{"formula": "HfTiW", "sg": "Imma, no. 74", "xc": "r²SCAN", "lightness (L*)": 79, "a*": 0.00, "CIELAB b*": -6, "C* (CIELAB color)": 6}
{"formula": "TaMoGa", "sg": "I4mm, no. 107", "xc": "r²SCAN", "number of electrons in occupied 5d states per Ta atom": 3.9, "centre of gravity of the occupied Ta 5d states with respect to the Fermi energy [eV]": -2.39, "number of electrons in occupied 4d states per Mo atom": 5.4, "centre of gravity of the occupied Mo 4d states with respect to the Fermi energy [eV]": -2.17, "number of electrons in occupied 4s states per Ga atom": 1.1, "centre of gravity of the occupied Ga 4s states with respect to the Fermi energy [eV]": -7.30}